Computed values

Hf<sub>3</sub>C<sub>2</sub>O [C2/m] / r2SCAN+rVV10 / K<sub>0</sub>: 239 GPa